Simulation summary

PET-MAD-S 1.6 (machine-learned potential) predicts that Ba2Au3Sn4As (P-4m2) has a Hill-averaged shear modulus G_H of 18.82 GPa, a Hill-averaged Young's modulus of 50.98 GPa, a c11 of 82.90 GPa, a c12 of 41.00 GPa, a c13 of 49.70 GPa and a c33 of 79.17 GPa.